Calculated properties

Si(100)-(2×1), with one Cl on each dimer atom, one impact of a neutral 50 eV Ar atom, incident at 55° from the normal, on a line that passes 0.91 Å from Cl 1.9 Å above the top and 1.65 Å from Si 1.2 Å below the top, slab at 0 K, depths below the host's highest atom, negative above it | r²SCAN molecular dynamics (remark: one trajectory, not a mean) | kinetic energy of the projectile (at 25.9 fs): 49.17 eV | kinetic energy of the projectile (at 30.2 fs): 44.65 eV | kinetic energy of the projectile (at 37 fs): 26.03 eV | kinetic energy of the projectile (at 70.9 fs): 19.13 eV | kinetic energy of the projectile (at 131.6 fs): 13.27 eV | kinetic energy of the projectile (at 210.2 fs): 6.17 eV